Computed values

[transition-state theory on r²SCAN+rVV10] amorphous Si3N4 surface with 4.3 NH2 nm⁻² and 4.3 NH nm⁻², reaction Ru(C6H6)(chd) → Ru(C6H6)* + chd (Ru(C6H6)(chd) = (benzene)(1,3-cyclohexadiene)ruthenium), A = 1.16 nm², P = 10 Pa (remark: this method missed its lab check on sticking probabilities; a lower path may exist; an upper limit; from a constrained structure, not a true saddle; its edge-sharing tetrahedra may be unusually reactive; one patch of a glass that a learned potential made; the slab has a lower form; with estimated vibrations): lg(r_net / s⁻¹) per site, competing pathways excluded, T = 150 °C = -22.8, lg(r_net / s⁻¹) per site, competing pathways excluded, T = 250 °C = -18.6, lg(r_net / s⁻¹) per site, competing pathways excluded, T = 350 °C = -15.7, lg(r_net / s⁻¹) per site, competing pathways excluded, T = 450 °C = -13.6
[r²SCAN+rVV10] vacancy-compensated Al-doped Pca2₁ ZrO2, Al on 6.25% of cation sites and vacancies on 1.56% of O sites, (001) film, εxx = εyy = +1%, single SQS cell (Zr30Al2O63): cell volume normalized per cation site = 34.08 Å3, mean polar displacement of the anions from their fluorite sites = 0.213 Å, σ∥ (mean in-plane stress, tensile positive) = 3.9 GPa
[PBEsol on rescaled r²SCAN geometries] molybdenum disilicide (I4/mmm), freestanding 1.81-nm-thick (110)-oriented thin film, 8 layers of atoms, upper face decorated with ordered fluorine adatoms at an areal density of 5.6 nm⁻² (remark: this method missed its lab check on elements' work functions): average work function of the top and bottom surfaces = 4.90 eV
[r²SCAN+rVV10 on rescaled r²SCAN geometries] Ir (Fm-3m), interstitial F, under 1 bar each of HF and H2, if no compound forms (remark: not checked against measurements): log10 of the equilibrium concentration of dissolved F in atoms per host atom at 100 °C = -97.5, log10 of the equilibrium concentration of dissolved F in atoms per host atom at 400 °C = -56.2, log10 of the equilibrium concentration of dissolved F in atoms per host atom at 800 °C = -36.9
[RPBE on rescaled r²SCAN geometries] silver (Fm-3m), free-standing [100] NW (diameter 0.87 nm), 14 atoms/cell (remark: this method missed its lab check on elements' work functions): work function Φ = 3.76 eV
[r²SCAN+rVV10] adsorbate-free Si(100) with buckled Si-Si dimers in a p(2×2) arrangement, C atom (bonded to 3 H and C; C-C 1.51 Å) of intact adsorbed AlEt3, adsorbed at a surface density of 0.85 × 10¹⁴ per cm² (remark: at best metastable, as a reacted form is lower): shortest C–H bond length = 1.09 Å, maximum C–H bond length = 1.14 Å, vertical position with respect to the top non-H surface atom prior to adsorption = 2.3 Å
[DFT-HSE06] Zn/Ti co-substituted wurtzite GaN with cation-site fractions of 25% Zn and 25% Ti, stress-free, Ga24Zn12Ti12N48 SQS supercell, one configuration (remark: not checked against measurements): open-circuit longitudinal sound velocity along the c axis = 7.39 km s⁻¹
[ωB97M-V//ωB97X-D3(BJ)] the gas-phase ion-pair formation e⁻ + Zr(NMe2)(OH)2 → Zr(OH)2⁺ + NMe2⁻ + e⁻ (remark: not checked against measurements): 0 K thermochemical threshold energy = 9.62 eV
[DFT-r2SCAN] low-density a-InGaZnO4 (ρ = 4.75 g/cm³), Zn atom (bonded to 4 O; 2.26 Å from the defect) at an O vacancy (charge +2; the missing O was bonded to 2 In and 2 Zn; nearest metals Zn at 1.9 Å, Zn at 2.3 Å, In at 2.3 Å, In at 3.0 Å and Zn at 3.3 Å) (remark: such values missed their lab check; a learned potential made the glass; the structure isn't a minimum in HSE06; includes a lasting rearrangement of the glass): ⁶⁷Zn quadrupolar coupling constant C_Q = 37.7 MHz, quadrupolar asymmetry = 0.65
[DFT-r2SCAN] tantalum (Im-3m), shear plane (110), shear direction [1-11], remaining stresses zero (remark: this method missed its lab check; the structure may change to another form before the highest stress): theoretical shear strength at the first true-stress peak = 7.46 GPa, ideal-strength-to-shear-modulus ratio = 0.133
[transition-state theory on ωB97M-V//r²SCAN+rVV10] methylated amorphous SiO2 (a model of SiOCH), with 2.8 Si-CH3 and 1.4 OH per nm², imidazole adsorbed, 1.45 nm² cell (remark: not checked against measurements; one patch of a glass that a learned potential made; the slab may have a lower form): molecular desorption activation energy from the local Arrhenius slope at 250 °C = 0.97 eV, log10[k_des,mol (s⁻¹)] at 150 °C = 6.0, log10[k_des,mol (s⁻¹)] at 250 °C = 8.2, log10[k_des,mol (s⁻¹)] at 350 °C = 9.7, log10[k_des,mol (s⁻¹)] at 450 °C = 10.7
[B2GP-PLYP-D3(BJ)//ωB97X-D3(BJ)] gas-phase dissociative ionization e⁻ + RhCp(CO)(N2) → RhCp(N2)⁺ + CO + 2 e⁻ (remark: not checked against measurements): 0 K thermochemical threshold energy = 8.95 eV
[r²SCAN on HSE06 geometries] α-gallium nitride, pair made of Ga-site Si and a Ga vacancy, charge +1, spin 3/2, about C1 symmetry, nucleus: Ga with 4 N at 1.93 to 1.94 Å, 3.89 Å from the atom with the most spin, mean of 2 alike (remark: a state with opposed spins is lower; the ground state is unsure; the isotropic part lacks core polarization; in a test radical the isotropic part was over 25% off the all-electron value): gallium-69 contact hyperfine constant = -36.4 MHz, ⁶⁹Ga anisotropic hyperfine parameter b (A∥ = a + 2b) = -0.33 MHz
[ωB97M-V//ωB97X-D3(BJ)] the gas-phase dissociation InMeCl2⁺ → InCl2⁺ + CH3 (remark: not checked against measurements): dissociation energy (T = 0 K) = 0.91 eV
[DFT-PBEsol] hydroxylated m-HfO2(001) with 7.6 bridging OH/nm², band of the Si-O stretch of O bonded to two Hf and Si (mixed with the skeletal bend at Si bonded to three C and O; one mode per cell) at the reacting site after the step O-H* + SiMe3(NMe2) → O-SiMe3* + HNMe2, computational cell 1.1 nm² in area (remark: not checked against measurements; the product may have lower forms; rough, from few k-points): per-cell infrared absorption intensity summed over x and y in the surface plane = 86 km/mol
[scalar-relativistic MP2] isolated neutral Nb–Ir diatomic system, lowest state found, referenced to the free atoms (remark: not checked against measurements; lacks spin-orbit coupling, which matters here; far from CCSD(T), as second order isn't enough): interatomic potential at 1.5 Å = 9.893 eV, interatomic potential at 1.6 Å = 1.527 eV, interatomic potential at 1.8 Å = -6.353 eV
[DFT-HSE06] wurtzite ZnO (P63mc), N on O's site next to interstitial Zn, charge +2, spin 1/2, about C1 symmetry, nucleus: Zn with 3 O at 1.91 to 2.00 Å and 1 N at 2.20 Å, 2.2 Å from the atom with the most spin: zinc-67 nuclear quadrupole coupling constant (NQCC) = 32.2 MHz, η_EFG = 0.45, Voronoi spin population of the atom = 0.029 electrons, local s-channel spin population (PAW-sphere projection) = -0.004 electrons, p contribution to the site's PAW-sphere spin magnetisation = 0.009 electrons, Nd↑ − Nd↓ in the atom's PAW sphere = 0.022 electrons
[BEEF-vdW on rescaled rev-vdW-DF2 geometries] single C-for-Ru substitution in the uppermost atomic plane of Ru(0001), C does not stay on-site when relaxed (remark: the same calculation in rev-vdW-DF2 missed its lab check on pure metals; metastable, as the impurity lies lower away from the site): substitutional defect formation energy (μ_C from gaseous CH4 minus 2 H2, μ_Ru from bulk solid Ru) = 3.09 eV, E_seg (vs. equivalent site 4.2 Å deep, negative when this site is preferred) = -1.43 eV
[rev-vdW-DF2//r²SCAN+rVV10] TiN(111) + 1 ML O (next-layer N sites) + 1/3 ML H (on O), reaction O-H* + MoO2Cl2 → O-MoO2Cl* + HCl at a full inhibitor layer of trimethoxy(propyl)silane (bound by Si(nPr)(OMe)3 + H* → SiC5H13O2* + CH4O; 1.8 per nm²), less one molecule per cell,, 1.62 nm² of surface per supercell (remark: not checked against measurements): ΔEr for non-interacting reactants going to non-interacting products = -0.21 eV
[r²SCAN + T-matrix and Boltzmann transport] 3C-silicon carbide, Si-site In, defect charge -1, carrier-phonon scattering not included (remark: this method missed its lab check on dopants that give free carriers; the defect's scattering is probably a little low; may not be converged in the phonon mesh; rough, as it's largely extrapolated to long waves): phonon thermal conductivity at 300 K and a defect density of 1 × 10²¹ cm⁻³ = 72.5 W m-1 K-1
[CCSD(T)//PBE0-D3(BJ)] gas-phase reaction Ru(C2Me2)(CO)4 → Ru(C2Me2)(CO)3 + CO, C2Me2: 2-butyne: DH_298 (bond dissociation enthalpy) = 87.9 kJ mol⁻¹
[DFT-PBEsol] wurtzite GaN with In on 8.33% of the cation sites, (0001) film at 0% biaxial strain, one quasi-random Ga44In4N48 cell (remark: not checked against measurements): static relative permittivity εr normal to c at constant strain = 10.44, static dielectric constant along c at fixed strain = 11.57
[DFT-HSE06] alpha-Al2O3 (R-3c), N on O's site, in its lowest form at each charge (remark: not checked against measurements): lowest principal value of the defect elastic dipole, q = -1, Fermi energy at the valence-band maximum (expansion positive) = -0.5 eV, P2 (principal elastic dipole components ordered P1 ≤ P2 ≤ P3, positive = expansive), q = -1, EF = E_VBM = 7.4 eV, largest eigenvalue of the defect force-dipole tensor at charge -1, with the Fermi level at the valence band edge (positive when the defect expands the lattice) = 9.3 eV
[ωB97M-V//ωB97X-D3(BJ)] gas-phase silylation Ru(C2H5)Cp(CO)2 + Si2H6 → Ru(SiH3)Cp(CO)2 + SiH3CH2CH3: quantum tunnelling correction factor at 100 °C from the Eckart model for the highest transition state = 1, quantum tunnelling correction factor at 200 °C from the Eckart model for the highest transition state = 1, quantum tunnelling correction factor at 300 °C from the Eckart model for the highest transition state = 1, quantum tunnelling correction factor at 400 °C from the Eckart model for the highest transition state = 1
[ωB97M-V/SMD//B3LYP-D4 with 12 explicit outer waters] acid ionization [Ti(C6H4O2)(OH)2(H2O)2](aq) ⇌ H⁺(aq) + [Ti(C6H4O2)(OH)3(H2O)]⁻(aq), ligand, in any protonation state: catecholate (remark: this method missed its lab check; the method's mean absolute error on like measurements is 1.6 log units): acidity constant pK_a at 25 °C = 1.4, standard reaction free energy ΔG° at 25 °C = 8.3 kJ mol⁻¹
[r²SCAN-D4//ωB97X-D3(BJ)] cleavage of the VCl3–SH bond in gas-phase VCl3(SH) (remark: not checked against measurements): bond dissociation energy at 0 K = 2.63 eV
[rev-vdW-DF2] W-site Fe paired with a neighbouring S vacancy in free-standing ML 2H-WS2: lowest-energy charge state for a mid-gap Fermi level = 0.00 e
[CCSD(T)//PBE0-D3(BJ)] gas-phase reaction Ti(OEt)4 + H2S → Ti(OEt)3(SH) + EtOH (remark: not checked against measurements; the saddle lies below the separated products; the barrier from the reactants' complex may be much higher): ΔH^‡ at 298 K for one step, referenced to isolated reactants = 23.4 kJ mol⁻¹
[DFT-HSE06] Si dangling bond (backed by three Si) near the interface of SiO2 on Si(001) under 1.5% biaxial tension, distance from interface 2 into the Si: 0.9 Å (remark: one site in one model; this method failed its lab check): Hubbard U of the defect level, U_eff, with q = 0 as the middle charge state = 1.07 eV
[HSE06 on r²SCAN geometries] Al atom inserted into amorphous ZrO2, electron chemical potential at midgap (remark: not checked against measurements; a learned potential made the glass): equilibrium charge state = 3 e
[ωB97M-V//ωB97X-D3(BJ)] gas-phase ion-pair formation e⁻ + Mo(cod)(CO)2 → Mo(cod)(CO)⁻ + CO⁺ + e⁻, cod: 1,5-cyclooctadiene (remark: not checked against measurements): 0 K thermochemical threshold energy = 15.11 eV
[DFT-r2SCAN] rhodium (Fm-3m), tensile axis ∥ [100], all other σij = 0 (remark: run without spin, though a magnetic state lies lower at the highest stress): strain perpendicular to both the pulling direction and [010] at 1% axial extension = -0.3 %, strain perpendicular to both the pulling direction and [010] at 2.5% axial extension = -0.7 %, strain perpendicular to both the pulling direction and [010] at 5% axial extension = -1.3 %, strain perpendicular to both the pulling direction and [010] at 7.5% axial extension = -1.9 %, strain perpendicular to both the pulling direction and [010] at 10% axial extension = -2.5 %